First-principles data

formula  case  functional  remark  initial-state O 1s core-level binding energy shift relative to the O average in the defect-free film [eV]  O 1s binding energy shift in the initial-state approximation, relative to the same atom without the defect [eV]
indium gallium oxide (amorphous, 1 In per 5 Ga)  O atom (bonded to 3 Ga; 1.93 Å from the defect) at an O vacancy (charge 0; the missing O was bonded to 2 In and 2 Ga; nearest metals Ga at 1.0 Å, Ga at 2.2 Å, In at 2.2 Å, In at 2.8 Å and Ga at 3.2 Å)  r²SCAN  not checked against measurements; a learned potential made the glass; with the core hole its sign may differ  0.75  0.70
a-In–Ga–Zn–O with cation ratio In:Ga:Zn = 5:1:6  O atom (bonded to 1 In and 2 Zn; to 2 In and 2 Zn without the defect; 3.75 Å from the defect) at interstitial H (charge -1; as a hydroxyl; nearest metals Zn at 2.4 Å, Zn at 2.4 Å, In at 2.6 Å, In at 2.7 Å and Ga at 3.1 Å)  r²SCAN  not checked against measurements; a learned potential made the glass; it may ionize in a larger cell; metals trap two of the electrons, and in HSE06 such forms are almost never as stable as charge +1; without the cell's charged background, about 0.2 eV higher per unit of positive charge; with the core hole its sign may differ  -0.09  -0.56
a-In–Ga–Zn–O with cation ratio In:Ga:Zn = 2:1:2  O atom (bonded to 1 In and 3 Zn; 3.45 Å from the defect) at interstitial H (charge -1; as a hydroxyl; nearest metals Zn at 2.5 Å, In at 2.8 Å, In at 3.0 Å, In at 3.1 Å and Zn at 3.2 Å)  r²SCAN  not checked against measurements; a learned potential made the glass; metals trap two of the electrons, and in HSE06 such forms are almost never as stable as charge +1; without the cell's charged background, about 0.2 eV higher per unit of positive charge; with the core hole its sign may differ  0.29  -0.19
indium zinc oxide (amorphous, 1 In per 3 Zn)  O atom (bonded to 2 In and 2 Zn; 3.39 Å from the defect) at interstitial H (charge +1; as a hydroxyl; nearest metals Zn at 2.4 Å, Zn at 2.5 Å, In at 2.6 Å, In at 2.7 Å and In at 2.7 Å)  r²SCAN  not checked against measurements; a learned potential made the glass; without the cell's charged background, about 0.2 eV higher per unit of positive charge; with the core hole its sign may differ  0.36  0.18
low-density a-InGaZnO<sub>4</sub> (ρ = 5.24 g/cm³)  O atom (bonded to 1 In, 1 Ga and 1 Zn; 3.22 Å from the defect) at an O vacancy with one H 2.6 Å away (charge -1; as H on metal; the missing O was bonded to 2 In and 2 Zn; the metals nearest to the vacant site are In at 1.6 Å, In at 2.0 Å, Zn at 2.2 Å, Zn at 2.3 Å and Ga at 3.4 Å)  r²SCAN  not checked against measurements; a learned potential made the glass; metals trap two of the electrons, and in HSE06 such forms are almost never as stable as charge +1; without the cell's charged background, about 0.2 eV higher per unit of positive charge; with the core hole its sign may differ  -0.42  -0.37
gallium zinc oxide (amorphous, 1 Ga per 1 Zn)  O atom (bonded to 1 Ga and 3 Zn; 3.74 Å from the defect) at interstitial H (charge +1; as a hydroxyl; nearest metals Ga at 2.3 Å, Zn at 2.4 Å, Zn at 2.5 Å, Ga at 2.7 Å and Ga at 2.8 Å)  r²SCAN  not checked against measurements; a learned potential made the glass; without the cell's charged background, about 0.2 eV higher per unit of positive charge; with the core hole its sign may differ  0.30  0.11
gallium zinc oxide (amorphous, 5 Ga per 1 Zn)  O atom (bonded to 3 Ga; 3.35 Å from the defect) at an O vacancy (charge 0; the missing O was bonded to 2 Ga and 1 Zn; nearest metals Ga at 1.6 Å, Ga at 1.7 Å, Zn at 2.6 Å, Ga at 3.0 Å and Ga at 3.3 Å)  r²SCAN  not checked against measurements; a learned potential made the glass; with the core hole its sign may differ  0.17  -0.04
indium zinc oxide (amorphous, 5 In per 1 Zn)  O atom (bonded to 3 In and 1 Zn; 3.57 Å from the defect) at interstitial H (charge +1; as a hydroxyl; nearest metals In at 2.6 Å, In at 2.8 Å, In at 2.9 Å, In at 2.9 Å and In at 3.1 Å)  r²SCAN  not checked against measurements; a learned potential made the glass; without the cell's charged background, about 0.2 eV higher per unit of positive charge; with the core hole its sign may differ  0.83  0.38
amorphous Ga-Zn oxide (Ga:Zn = 1:5)  O atom (bonded to 4 Zn; 3.42 Å from the defect) at an O vacancy holding two H (charge 0; as two H on metals; the missing O was bonded to 1 Ga and 3 Zn; nearest metals Zn at 1.6 Å, Ga at 2.0 Å, Zn at 2.2 Å, Zn at 2.3 Å and Ga at 3.3 Å)  r²SCAN  not checked against measurements; a learned potential made the glass; with the core hole its sign may differ  0.20  -0.19
amorphous Ga2O3  O atom (bonded to 3 Ga; 3.59 Å from the defect) at an O vacancy holding one H (charge +1; as H on metal; the missing O was bonded to 3 Ga; nearest metals Ga at 1.8 Å, Ga at 2.1 Å, Ga at 2.4 Å, Ga at 3.2 Å and Ga at 3.5 Å)  r²SCAN  not checked against measurements; a learned potential made the glass; without the cell's charged background, about 0.2 eV higher per unit of positive charge; with the core hole its sign may differ  0.73  0.01
indium gallium oxide (amorphous, 1 In per 2 Ga)  O atom (bonded to 1 In and 2 Ga; 2.62 Å from the defect) at interstitial H (charge +1; as a hydroxyl; nearest metals Ga at 2.3 Å, In at 2.7 Å, Ga at 3.1 Å, In at 3.3 Å and Ga at 3.3 Å)  r²SCAN  not checked against measurements; a learned potential made the glass; without the cell's charged background, about 0.2 eV higher per unit of positive charge; with the core hole its sign may differ  0.07  0.01
indium zinc oxide (amorphous, 2 In per 1 Zn)  O atom (bonded to 1 In and 3 Zn; 3.10 Å from the defect) at an O vacancy holding one H (charge -1; as H on metal; the missing O was bonded to 2 In and 2 Zn; nearest metals Zn at 1.8 Å, In at 1.8 Å, Zn at 2.3 Å, In at 2.3 Å and Zn at 3.3 Å)  r²SCAN  not checked against measurements; a learned potential made the glass; the structure isn't a minimum in HSE06; it may ionize in a larger cell; metals trap two of the electrons, and in HSE06 such forms are almost never as stable as charge +1; without the cell's charged background, about 0.2 eV higher per unit of positive charge; with the core hole its sign may differ  0.02  -0.01